According to HISS, an O vacancy near the interface of orthorhombic HfO2(100) on amorphous SiO2 (depth 0.3 Å into o-HfO2 measured from interface 1, 2 Hf + 1 Si coordination) (remark: one site in one model; a metastable level in HSE06; includes a wider rearrangement of the stack; the same calculation in HSE06 missed its lab check) has a transition level above valence band of orthorhombic HfO2 (+2/+1) of 5.34 eV and a transition level above valence band of orthorhombic HfO2 (+1/0) of 3.57 eV. According to r2SCAN+rVV10, a Cl atom (bonded to Ta; Cl-Ta 2.23 Å) of intact adsorbed TaCl5 on (101)-oriented α-cristobalite SiO2 with 4.9 × 10¹⁴ surface F atoms/cm² (surface concentration Γ = 0.61 nm⁻²) has a height above the adsorbate-free surface's top heavy atom of 4.0 Å. According to r2SCAN on r2SCAN+rVV10 geometries, 2H-phase MoSe2 (P63/mmc) with 1% F-for-Se substitution (dopant concentration 3.2×10²⁰ cm⁻³) (3D bulk layered phase, charge-neutral ordered dopants, undoped r2SCAN+rVV10 cell, dopant site with only a mirror plane (m), no spin-orbit) (remark: not checked against measurements; another form is close in energy, and other methods may prefer it; one dopant per cell can't show mixed charge states) has a number of free carriers per dopant in the host's bands of 0.00. At the r2SCAN+rVV10 level, the band of the symmetric Al-F stretch of F bonded to two Al (mixed with the skeletal bend at Al bonded to three F and three O; one mode per cell) on fluorinated α-Al2O3(0001), with 15.3 bridging F per nm² (1.4 nm² supercell) (remark: less sure, as it couples to atoms that were held) shows a share of the named motion in the band of 73 %. At the r2SCAN level, (Zn, Sn)-codoped w-GaN with Zn on 12.5% and Sn on 12.5% of cation sites (0 GPa, one Ga36Zn6Sn6N48 quasirandom supercell, lowest of the unconstrained ferroelectric switching paths found, 48 formula units) (remark: not checked against measurements) shows a switching barrier of 101.8 meV per formula unit. According to r2SCAN on HSE06 geometries, the S_{N}-Zr_{Al} complex in AlN (charge -1, spin 1/2, about C1 symmetry, nucleus: Zr with 4 N at 2.13 to 2.50 Å and 1 S at 2.42 Å, part of the defect and with the most spin) (remark: hardly checked against measurements for such a metal; the ground state is unsure; the orbital term is left out, and may be large; the isotropic part lacks core polarization; in a test radical the isotropic part was over 25% off the all-electron value) has an axial ⁹¹Zr hyperfine coupling b (A∥ = a + 2b) of 10.1 MHz. At the rev-vdW-DF2 level, HfH(cyclo[CCHCHCHCH])Cp(NH) adsorbed on Hf/N-terminated HfN(100) (remark: this method missed its lab check) shows a formation energy (against Hf(s), CH4(g), NH3(g) and H2(g)) of 5.98 eV. According to rev-vdW-DF2, the band of the N-H stretch of hydrogen-bonded NH2 bonded to Hf and Si (one mode per cell) at the reacting site before the step N-HfCl3* + NH3 → N-HfCl2(NH2)* + HCl (earlier: HfCl4 binds at N-H and loses Cl as HCl) on NH2/NH-terminated β-Si3N4(0001) (6.0 NH2 nm⁻², 6.0 NH nm⁻²) (1.5 nm² supercell) (remark: not checked against measurements) has an infrared intensity (per cell, field normal to the surface) of 29 km/mol. At the LAK on r2SCAN geometries level, a Ga atom (bonded to 4 O; 3.86 Å from the defect) at an O vacancy holding one H (charge +1; as H on metal; the missing O was bonded to 1 In, 1 Ga and 1 Zn; nearest metals Ga at 1.7 Å, In at 2.3 Å, Zn at 2.4 Å, In at 3.3 Å and Zn at 3.3 Å) in amorphous oxide with a metal composition of In:Ga:Zn = 2:1:2 (remark: such values missed their lab check; a learned potential made the glass) shows a quadrupole coupling C_Q of ⁷¹Ga of 27.0 MHz. According to r2SCAN+rVV10, an adsorbed palladium cluster of 4 atoms on clean NiAl(110) (no chemical reaction with the support) (remark: this method missed its lab check; a larger cell may hold a lower, longer shape) has an energy of the heaped or upright form less the flat-lying form of 1.72 eV. According to DD-r2SCAN, the C_{i}-H_{i} complex in 4H-SiC (P63mc) (total magnetic moment 1 μB for q = 0 and 0 μB for q = -1, metastable configuration at q = -1) (remark: such values missed their lab check) has a vertical emission energy if radiative (electron capture at charge 0) of 0.25 eV, a vertical photoionization energy (electron release from charge -1) of 0.95 eV, a vertical emission energy if radiative (hole capture at charge -1) of 2.56 eV and a vertical photoionization energy (hole release from charge 0) of 3.26 eV. At the PBEsol level, the band of the umbrella of CH3 bonded to C (3 modes per cell) at the reacting site after the step Si-H* + Hf(NEtMe)4 → Si-Hf(NEtMe)3* + HNEtMe on H-passivated Si0.5Ge0.5(100)-2×1 surface with one H atom per dimer atom (1.2 nm² supercell) (remark: not checked against measurements; one random arrangement of the alloy; the product may have lower forms) shows an infrared intensity (per cell, field normal to the surface) of 4.4 km/mol.